Calculated properties

| formula | symmetry | functional | result |
|---|---|---|---|
| HfCu2Zn | Fm-3m | r²SCAN | electron-phonon resistivity at 300 K 17.1 μΩ cm |
| KBaNbO4 | Cmc21 | r²SCAN | net spin moment 0.00 Bohr magnetons per atom |